| formula | space group | system | method | remark | result |
|---|---|---|---|---|---|
| Ta2Sn | I4/mmm | - | mBEEF | - | N(E) within ~0.2 eV of E_F 0.429 states/eV per atom; average v_F 5.269 10⁵ m/s |
| Ir2Si3 | P6_3/mmc | - | r2SCAN | - | N(E) within ~0.2 eV of E_F 0.292 states/eV per atom |
| TaCuSn | P6_3/mmc | - | WC | - | N(E) within ~0.2 eV of E_F 0.830 states/eV per atom |
| AgSc2In | P4/mmm | - | PBEsol | - | N(E) within ~0.2 eV of E_F 1.078 states/eV per atom; Voigt–Reuss–Hill shear modulus 31.52 GPa; modulus of elasticity (Hill average) 83.91 GPa; elastic tensor component C11 146.6 GPa; elastic tensor component C12 25.19 GPa; elastic tensor component C13 76.37 GPa |
| HfZrMn4 | F-43m | - | AM05 | - | N(E) within ~0.2 eV of E_F 1.099 states/eV per atom; spin polarization P close to the Fermi level 35.44 %; largest atomic spin magnetic moment 0.751 Bohr magnetons |
| infinite-layer SrCuO2 | P4/mmm | - | r2SCAN | - | N(E) within ~0.2 eV of E_F 0.173 states/eV per atom; average v_F 6.940 10⁵ m/s |
| Cu2NiO2 | R-3m | - | rev-vdW-DF2 | - | N(E) within ~0.2 eV of E_F 0.462 states/eV per atom; spin polarization P close to the Fermi level 62.52 %; largest atomic spin magnetic moment 0.827 Bohr magnetons |
| Rh2CdCu3 | Cmmm | on the lattice of Rh2CdZn3 | LDA | - | N(E) within ~0.2 eV of E_F 1.057 states/eV per atom |
| Sr2Y | I4/mmm | - | LDA | doubtful: the average over energy may be far from the value at the Fermi level itself, and can even change the other way | N(E) within ~0.2 eV of E_F 1.917 states/eV per atom |
| SrYAu2Cu2 | P-3m1 | - | r2SCAN | - | N(E) within ~0.2 eV of E_F 0.573 states/eV per atom; orientationally averaged unscreened plasma frequency 4.771 eV; unscreened plasma energy in the basal plane 5.387 eV; Drude plasma frequency for light polarized along c 3.200 eV; ⟨ρλ⟩ (orientational average) 12.14 10⁻¹⁶ Ω m²; bulk resistivity × MFP, basal plane 10.27 10⁻¹⁶ Ω m² |
| TiCu2Al | Fm-3m | -3% uniaxial strain along [110] | r2SCAN | - | N(E) within ~0.2 eV of E_F 0.391 states/eV per atom; average v_F 5.262 10⁵ m/s; E_strain 5.776 meV atom⁻¹; uniaxial stress (tension positive) -5.077 GPa |
| MnRh2Al3 | P4/mmm | +3% (110) biaxial strain, out-of-plane dimension fixed | TPSS | - | N(E) within ~0.2 eV of E_F 0.327 states/eV per atom; spin polarization P close to the Fermi level -7.40 %; largest atomic spin magnetic moment 2.666 Bohr magnetons |
| vanadium digermanide (VGe2) | I4/mmm | - | optB88-vdW | - | N(E) within ~0.2 eV of E_F 0.494 states/eV per atom; average v_F 4.433 10⁵ m/s |
| MgSc2B6 | P6/mmm | - | LDA | - | N(E) within ~0.2 eV of E_F 0.237 states/eV per atom |
| BaCu4As2 | Cmmm | -1.2% biaxial strain in the (100) plane | PBEsol | - | N(E) within ~0.2 eV of E_F 0.374 states/eV per atom; avg. in-plane stress (+ = tension) -1.832 GPa |
| GaZn2Ge | R3m | - | LDA | - | N(E) within ~0.2 eV of E_F 0.352 states/eV per atom; average v_F 11.52 10⁵ m/s |
| ZrNbGe2Sb2 | P4mm | - | HSE06 | - | N(E) within ~0.2 eV of E_F 0.233 states/eV per atom |
| WIrTiAl | F-43m | - | MS2 | - | N(E) within ~0.2 eV of E_F 0.896 states/eV per atom; average v_F 3.328 10⁵ m/s; spin polarization P close to the Fermi level -15.27 %; largest atomic spin magnetic moment 0.933 Bohr magnetons |
| VMoSi3Ge | Cm | +4.5% biaxial strain in the (100) plane | r2SCAN | - | N(E) within ~0.2 eV of E_F 0.366 states/eV per atom; E_strain 63.52 meV atom⁻¹; avg. in-plane stress (+ = tension) 15.42 GPa |
| Y3InO | Pm-3m | - | r2SCAN+SOC | - | N(E) within ~0.2 eV of E_F 0.545 states/eV per atom |
| aluminium (Al) | P6/mmm | - | r2SCAN+SOC | - | N(E) within ~0.2 eV of E_F 0.396 states/eV per atom; average v_F 14.47 10⁵ m/s |
| dhcp Pd | P63/mmc | -0.8% uniaxial strain along [11-20] | vdW-DF-cx | - | N(E) within ~0.2 eV of E_F 2.140 states/eV per atom; average v_F 2.400 10⁵ m/s; E_strain 0.416 meV atom⁻¹; uniaxial stress (tension positive) -1.274 GPa |
| CaAuB | P-6m2 | on the lattice of CaIrB | N12 | - | N(E) within ~0.2 eV of E_F 0.581 states/eV per atom; orientationally averaged unscreened plasma frequency 6.899 eV; unscreened plasma energy in the basal plane 8.242 eV; Drude plasma frequency for light polarized along c 2.639 eV; ⟨ρλ⟩ (orientational average) 8.585 10⁻¹⁶ Ω m²; bulk resistivity × MFP, basal plane 6.339 10⁻¹⁶ Ω m² |
| ZnGa3 | I4/mmm | - | LDA | - | N(E) within ~0.2 eV of E_F 0.355 states/eV per atom; average v_F 15.01 10⁵ m/s |
| Cu6MgAl | P-6m2 | constrained to the Cu6ZnAl lattice | r2SCAN | - | N(E) within ~0.2 eV of E_F 0.305 states/eV per atom |
| InHgBi2As2 | Pm | - | PBEsol | - | N(E) within ~0.2 eV of E_F 0.421 states/eV per atom |
| Sc3S2 | R-3m | shear strain of +4.5% between the [11-20] and [0001] directions | r2SCAN | - | N(E) within ~0.2 eV of E_F 0.862 states/eV per atom; E_strain 7.012 meV atom⁻¹; σ_shear 2.467 GPa |
| Sr3InO | Pm-3m | - | r2SCAN | - | N(E) within ~0.2 eV of E_F 0.844 states/eV per atom |
| SnV3CGe3 | P3m1 | constrained to the SnSi3CGe3 lattice | rMS-RPBEl | doubtful: the cell isn't fully relaxed | N(E) within ~0.2 eV of E_F 0.498 states/eV per atom; spin polarization P close to the Fermi level 74.73 %; largest atomic spin magnetic moment 1.594 Bohr magnetons |
| Sc2PdAg | Fm-3m | - | r2SCAN | - | N(E) within ~0.2 eV of E_F 0.709 states/eV per atom; average v_F 5.352 10⁵ m/s; Voigt–Reuss–Hill shear modulus 34.24 GPa; modulus of elasticity (Hill average) 92.64 GPa; elastic tensor component C11 144.3 GPa; elastic tensor component C12 85.09 GPa |
| AgInGe2O6 | R3 | - | SCAN+rVV10 | - | N(E) within ~0.2 eV of E_F 0.215 states/eV per atom |
| NiCu2 | I4/mmm | - | HSEsol | - | N(E) within ~0.2 eV of E_F 0.380 states/eV per atom; average v_F 7.633 10⁵ m/s |